compound  space group  case  functional  remark  result
La2IrNi4Sb3  P-4m2  neutral Ni-on-Sb antisite (4-fold site), 30-atom cell  HSE06 hybrid DFT  -  DOS within ~0.4 eV of EF 0.584 states/eV per atom
CrMnAl2  P4mm  (110)-oriented surface, 4.1 Å thick film  DFT (PBEsol)  doubtful  DOS within ~0.2 eV of EF 0.713 states/eV per atom; spin polarisation near the Fermi level -12.68 %; maximum site-projected spin moment 1.559 μB